Simulation summary

Q: What does r2SCAN give for As1 Bi1 O6 Yb2 (Cmc21)?
A: The distance between the nearest arsenic and oxygen atoms is 1.70 Å, the distance between the nearest bismuth and oxygen atoms is 2.23 Å and the distance between the nearest ytterbium and oxygen atoms is 2.29 Å.

Q: What does r²SCAN+rVV10 give for Sr2ZnSbAs (P21/m)?
A: The distance between the nearest zinc and arsenic atoms is 2.34 Å, the distance between the nearest zinc and antimony atoms is 2.67 Å and the distance between the nearest strontium and arsenic atoms is 2.99 Å.

Q: What does r2SCAN give for silicon(IV) oxide (P21/c)?
A: The distance between the nearest silicon and oxygen atoms is 1.61 Å.

Q: What does r2SCAN give for Cl1 O8 Se2 Y3 (Pnma)?
A: The distance between the nearest selenium and oxygen atoms is 1.67 Å, the distance between the nearest yttrium and oxygen atoms is 2.20 Å and the distance between the nearest yttrium and chlorine atoms is 2.98 Å.

Q: What does r2SCAN give for CuGaSnS4 (I-4)?
A: The distance between the nearest gallium and sulfur atoms is 2.29 Å, the distance between the nearest copper and sulfur atoms is 2.31 Å and the distance between the nearest tin and sulfur atoms is 2.43 Å.

Q: What does r²SCAN+U give for Cr1 O6 Ta1 Ti1 (P-31c)?
A: The distance between the nearest titanium and oxygen atoms is 1.96 Å, the distance between the nearest tantalum and oxygen atoms is 1.98 Å and the distance between the nearest chromium and oxygen atoms is 2.04 Å.

Q: What does r²SCAN+rVV10 give for Au1 Ba4 Rh2 Zn1 (P-6m2)?
A: The distance between the nearest rhodium and gold atoms is 2.61 Å, the distance between the nearest rhodium and zinc atoms is 2.61 Å, the distance between the nearest barium and rhodium atoms is 3.32 Å and the distance between the nearest barium and zinc atoms is 3.32 Å.

Q: What does r2SCAN give for SnTa3Se6 (P63/mcm)?
A: The distance between the nearest tantalum and selenium atoms is 2.59 Å and the distance between the nearest tin and selenium atoms is 2.95 Å.

Q: What does r2SCAN give for FeCo2Pt (I-4m2)?
A: The closest Co–Co contact distance is 2.60 Å, the distance between the nearest iron and cobalt atoms is 2.60 Å and the distance between the nearest iron and platinum atoms is 2.60 Å.

Task: estimate the r2SCAN result for Mg1 Sn3 Sr3 (C2/m).
Answer: distance between the nearest magnesium and tin atoms 2.95 Å, closest Sn–Sn contact distance 2.95 Å and distance between the nearest strontium and tin atoms 3.41 Å

Q: What does r2SCAN give for Mn2 Zn1 (Cmcm)?
A: The closest Mn–Mn contact distance is 2.63 Å and the distance between the nearest manganese and zinc atoms is 2.64 Å.

Task: estimate the r2SCAN result for LaY2Au2Zn2Si4 (Immm).
Answer: distance between the nearest zinc and silicon atoms 2.31 Å, distance between the nearest gold and silicon atoms 2.53 Å, distance between the nearest lanthanum and zinc atoms 3.17 Å and distance between the nearest yttrium and silicon atoms 3.17 Å